Q: What does DD-PBE0 give for chlorine substituting for oxygen in amorphous InGaZnO$_{4}$ generated with a cooling rate of 270 K/ps (O position, pre-defect bond distances (Å): 1.87 (Ga), 2.03 (Zn), 2.05 (Zn), 2.26 (In), E$_{C}$ − E$_{F}$ = 0, ref. ½Cl$_{2}$ and ½O$_{2}$) (remark: a learned potential made the glass; not checked against measurements; one site in one model; includes a lasting rearrangement of the glass)?
A: The formation energy (charge +1) is 2.23 eV and the formation energy (charge -1) is 2.02 eV.

Task: estimate the ωB97X-D3(BJ) result for gaseous AcOnBu⁺ (doublet, rearranged, cation of: butyl acetate).
Answer: least positive Hirshfeld charge on one O atom -0.10 e, most positive Hirshfeld charge on one O atom -0.05 e, lowest Hirshfeld spin population on one O atom 0.00 and highest Hirshfeld spin population on one O atom 0.08

Q: What does r2SCAN on r2SCAN+rVV10 geometries give for the adsorbed product of the step N-TaCl4* + NH3 → N-TaCl3(NH2)* + HCl (earlier: TaCl5 binds at N-H and loses Cl as HCl) on β-Si$_{3}$N$_{4}$(0001) termination carrying 6.0 NH$_{2}$ + 6.0 NH per nm² (at a coverage of 0.67/nm²) (remark: the product may have lower forms)?
A: The shift of the vacuum level by the adsorbate (relative to the adsorbate-free surface) is 1.36 eV.

Q: What does harmonic transition-state theory on RPBE//rev-vdW-DF2 give for the reaction Si2H6* + Cl* → SiH3SiH2* + HCl* on Si-terminated IrSi(011) (axes b < a < c) (remark: an adsorbate has partly split)?
A: The log10 of the backward rate constant in s⁻¹ (300 °C, per site at unit coverages) is -0.9.

Q: What does DFT-r2SCAN give for an In atom (bonded to 6 O; 2.99 Å from the defect) at an O vacancy holding two H (charge +2; as one H on metal and a hydroxyl; the missing O was bonded to 1 In, 1 Ga and 2 Zn; nearest metals In at 1.8 Å, Zn at 2.0 Å, Zn at 2.2 Å, Ga at 2.4 Å and Zn at 3.6 Å) in amorphous InGaZnO_x (In/Ga/Zn molar ratio 2/1/1) (remark: such values missed their lab check, which had only other elements; a learned potential made the glass)?
A: The quadrupole coupling C_Q of ¹¹⁵In is 144 MHz and the field-gradient asymmetry η is 0.74.

Task: estimate the DFT-PBEsol result for orthorhombic OsZrSi (Pnma) (relaxed using the r2SCAN functional, b the shortest axis and c the longest) (remark: it has a gap, or nearly one, in some functional, so may be no metal).
Answer: ballistic conductance per area (across the (111) plane) 0.105 ×10¹⁵ S/m²

Q: What does rev-vdW-DF2//r2SCAN+rVV10 give for the etch step (*Si)GeHF2 → *SiF + GeHF(g) (GeHF leaving) on Si(111) terminated with one H per outermost Si atom (lateral cell area of 1.15 nm²) (remark: r2SCAN+rVV10 missed its lab check on desorption)?
A: The reaction energy (to the separated products) is 0.94 eV.

Q: What does r2SCAN with a full core hole give for an O atom (of a hydroxyl; neighbours Ga at 1.87 Å (which has 4 O), In at 2.21 Å (6 O), Zn at 2.30 Å (5 O); H at 0.977 Å; 0.98 Å from the defect) at interstitial H (charge +1; as a hydroxyl; nearest metals Ga at 2.4 Å, Zn at 2.7 Å, In at 2.7 Å, Ga at 2.8 Å and In at 3.0 Å) in amorphous InGaZnO_x (In/Ga/Zn molar ratio 1/2/1) (broadened by 1 eV, energy scale aligned to the experimental peak of ZnO) (remark: not checked against measurements; a learned potential made the glass)?
A: The peak cross-section of the O K-edge absorption (1st of 2 peaks) is 1.54 Mb and the peak cross-section of the O K-edge absorption (2nd of 2 peaks) is 0.69 Mb.

Task: estimate the LC-ωPBE-D3(BJ)/SMD//B3LYP-D4 result for H$_{3}$PO$_{4}$-assisted aqueous Si–N bond hydrolysis at Si(OH)$_{2}$-NH in the cyclic silicon nitride cluster model Si(OH)$_{2}$NH(SiH$_{2}$NH)$_{3}$ (with 3 extra explicit water molecules and 1 M etchant, via an associative route) (remark: this method missed its lab check; ωB97M-V's Si-N barriers are far below those from measured etch rates).
Answer: Gibbs energy barrier at 25 °C (largest rise from the reactants or any minimum reached first) 47.6 kJ/mol and log10 of the Eyring rate per bond in s⁻¹ (25 °C, 1 mol/L of etchant) 4.5

Q: What does RPBE give for interstitial B at the coincidence interface of C54 TiSi2(001) with Ta-terminated WC-type TaN(0001) (one solute atom per 1.38 nm², matched at 7:19 surface cells, rotated by 4.2°, TaN strained by -1.2% and -1.8%, with a the shortest axis and c the longest) (remark: not checked against measurements; an idealized interface, with no sites tried inside the TaN)?
A: The segregation energy from an interstitial site in bulk TiSi2 (negative if bound) (most stable site) is -1.06 eV.

Q: What does DFT-r2SCAN give for wurtzite-structure Al$_{0.67}$Sc$_{0.33}$N with 8.33% of its cation sites occupied by Y ((0001) film, -3% epitaxial strain, one Al$_{28}$Sc$_{16}$Y$_{4}$N$_{48}$ SQS supercell) (remark: not checked against measurements)?
A: The longitudinal sound speed along c at open circuit is 8.80 km/s.

Task: estimate the DLPNO-CCSD(T)/CBS//B3LYP-D4 plus ωB97M-V/SMD solvation result for Ti-N bond breaking at the oxidized surface of titanium nitride (modeled by the cluster TiF$_{3}$-NH$_{2}$) by an aqueous F⁻ etchant (3 additional explicit water molecules, 1 M etchant, pathway in which the metal first binds the incoming group) (remark: this method missed its lab check; the change with temperature is unreliable; the metal has fewer neighbors than in many solids, so may react far more easily than its film; the metal may hold too few waters; ωB97M-V's barriers on metals are below measured ones).
Answer: log10 of the Eyring rate per bond in s⁻¹ (80 °C, 1 mol/L of etchant) 5.7

Q: What does rev-vdW-DF2 give for gaseous Mg(C5H5)2 (from the crystal with space group P21/c, 2 formula units per primitive cell, hypothetical packing copied from the Fe analogue)?
A: The dipole moment is 0.00 D and the mean Mg-C bond length is 2.330 Å.

Q: What does r2SCAN + T-matrix and Boltzmann transport give for Hf on Si's site in zinc-blende GeSi (F-43m) (ordered model, neutral) (remark: this method missed its lab check; the real, disordered material conducts heat much less well)?
A: The lattice thermal conductivity at 300 K (1e17 defects/cm³) is 123 W/(m K), the lattice thermal conductivity at 300 K (1e18 defects/cm³) is 107 W/(m K), the lattice thermal conductivity at 300 K (1e19 defects/cm³) is 70.7 W/(m K) and the lattice thermal conductivity at 300 K (1e20 defects/cm³) is 30.6 W/(m K).

Task: estimate the DFT-PBEsol result for Ag segregated at the Σ9 (221)[1$\bar{1}$0] symmetric tilt grain boundary in fcc Cu (areal solute density 1/0.77 nm⁻²) (remark: only its sign in r2SCAN was checked against measurements).
Answer: Rice-Wang change in the work of separation per solute atom (negative if embrittling) (solute at its most stable site on either fracture surface) -0.47 eV

Q: What does r2SCAN ΔSCF on r2SCAN+rVV10 geometries give for fluorinated MgO(111), with 13.1 bridging F per nm² (remark: its lab check passed, but had no case like this; its calibration, in a metal, may not carry over)?
A: The core-level Mg 2p3/2 binding energy (interior line, about 3 Å deep, from the vacuum level, calibrated to one measured line) is 55.93 eV.